Tl2HfCl6 (Fm-3m): theory against experiment

Density: calculated: HSEsol 5.41 g/cm³; r2SCAN 5.24 g/cm³; r²SCAN+rVV10 5.49 g/cm³ | expt.: 5.25 g/cm³